Calculated properties

Q: What does r²SCAN give for WSiC2 (space group P3m1)?
A: The volume is 11.5 Å³ per atom.

Q: What does MS2 give for PbCdS2 (space group P4/mmm) (P = 6 GPa)?
A: The computed band gap is 0.00 eV.

Q: What does GGA-PBE give for PtCu2Al (space group R-3m)?
A: The density is 10.83 g/cm³, the mean distance to the nearest neighbour is 2.528 Å, the lattice constant a is 4.219 Å, the lattice constant c is 20.83 Å and the mean distance from the Pt site to its 14 nearest neighbours is 2.783 Å.

Q: What does PBE+U give for YFe4Ni3O12 (space group Im-3)?
A: The formation energy is -1.64 eV per atom.

Task: estimate the PW91 result for TiTaSi (space group Pnma).
Answer: density of states within about 0.4 eV of the Fermi level 0.583 states/eV per atom

Task: estimate the GGA-PBE result for ordered Mg0.375Cd0.25Zn0.375O (space group P3m1) (-3% [1-100] uniaxial strain).
Answer: hole mass (harmonic mean over directions) 0.726 m_e, energy relative to the unstrained cell 3.810 meV/atom and uniaxial stress, positive in tension -2.893 GPa

Q: What does vdW-DF give for HfTaC2 (space group P2/m) (+1.2% uniaxial strain along [100])?
A: The volume is 12.2 Å³ per atom.

Task: estimate the GGA-PBEsol result for Zr2PbSiO8 (space group I-4m2) (+1.6% uniaxial strain along [001]).
Answer: energy relative to the unstrained cell 2.969 meV/atom and uniaxial stress, positive in tension 4.787 GPa

Q: What does r²SCAN give for Mg2Pb (space group Fm-3m)?
A: The computed smallest direct gap is 0.652 eV.

Task: estimate the rev-vdW-DF2 result for SnGeBi2Te5 (space group R3m) (+4.5% shear, axes [1-100] and [0001]).
Answer: energy relative to the unstrained cell 0.768 meV/atom and shear stress -0.031 GPa

Task: estimate the GGA-PBEsol result for YAgOSe (space group R3m) (P = 4 GPa).
Answer: change in volume -4.857 %

Q: What does PW91 give for zincblende Si0.5Sn0.5?
A: The volume is 28.3 Å³ per atom.

Task: estimate the PET-MAD-S 1.6 (machine-learned potential) result for Mg4GaSb (space group R-3m).
Answer: bulk modulus 46 GPa

Q: What does LDA give for ZrTiGe2 (space group Amm2) (+2% biaxial strain in the (001) plane)?
A: The longest distance from Zr to its first shell of neighbours is 3.112 Å and the strain normal to the (001) plane is -2.733 %.

Task: estimate the GGA-PBE result for ordered SnS1.25Se0.5Te0.25 (space group Cm) (remark: doubtful: it includes the strain energy of another functional's geometry).
Answer: formation energy -0.31 eV per atom

Q: What does PBE+D3 give for Cs2Au4CdS4 (space group Ibam) (remark: doubtful: it includes the strain energy of another functional's geometry)?
A: The formation energy is -0.66 eV per atom.

Task: estimate the GGA-PBE result for InGaAlAs3 (space group P3m1).
Answer: volume 25.6 Å³ per atom

Task: estimate the r²SCAN result for PbCdSSe (space group P4/mmm).
Answer: lattice constant a 4.103 Å, lattice constant c 5.920 Å, density 7.174 g/cm³ and mean distance to the nearest neighbour 2.901 Å

Q: What does MACE-MPA-0 (machine-learned potential) give for ordered Ba0.5Sr0.5TiO3 (space group Fm-3m) (remark: without LO-TO splitting)?
A: The highest zone-center phonon frequency is 759 cm⁻¹.

Task: estimate the r²SCAN result for GeMn3CoO7 (space group P63).
Answer: net magnetic moment 1.17 μB per atom

Q: What does vdW-DF-C09 give for AuNiBi2 (space group P-3m1)?
A: The elastic Debye temperature is 175.1 K.

Task: estimate the GGA-PBEsol result for SnZn2O3 (space group C2).
Answer: mean distance from the Sn site to its 4 nearest neighbours 2.325 Å

Q: What does Tersoff (force field) give for ordered Si0.5Ge0.5 (space group Pmma)?
A: The shear modulus (Hill average) is 55.81 GPa and the Young's modulus (Hill average) is 137.7 GPa.

Q: What does RPBE give for antifluorite sodium sulfide (space group Fm-3m) (remark: without LO-TO splitting)?
A: The highest zone-center phonon frequency is 194 cm⁻¹.

Task: estimate the GGA-PBEsol result for a sheet of GeSb2STe3 (-0.8% uniaxial strain along a shortest lattice vector).
Answer: mean distance to the nearest neighbour 2.869 Å, height between the outermost atoms 10.47 Å, shortest distance from Ge to its first shell of neighbours 2.769 Å, longest distance from Ge to its first shell of neighbours 2.778 Å and transverse strain in the plane 0.186 %

Task: estimate the MACE-MPA-0 (machine-learned potential) result for Pr2MgSnO6 (space group P4/mmm).
Answer: volume 12.9 Å³ per atom

Q: What does GGA-PBEsol give for Fe4RhCo3 (space group P4/mmm) (remark: without LO-TO splitting)?
A: The highest zone-center phonon frequency is 302 cm⁻¹.

Q: What does RPBE give for Nb5P6 (space group P63/mcm)?
A: The density of states within about 0.4 eV of the Fermi level is 0.479 states/eV per atom.

Q: What does PET-OMat-S (machine-learned potential) give for PbSc2SnO6 (space group P4/mmm) (remark: without LO-TO splitting)?
A: The highest zone-center phonon frequency is 655 cm⁻¹.

Task: estimate the GGA-PBE result for rocksalt zirconium nitride (space group Fm-3m).
Answer: density of states within about 0.2 eV of the Fermi level 0.330 states/eV per atom and mean Fermi velocity 10.25 10⁵ m/s

Q: What does LDA give for HfWO5 (space group Pmn21) (+0.5% biaxial strain in the (010) plane)?
A: The energy relative to the unstrained cell is 0.810 meV/atom and the mean in-plane stress, positive in tension is 2.165 GPa.

Task: estimate the GGA-PBEsol result for SrAl2HfO6 (space group R32).
Answer: computed band gap 3.77 eV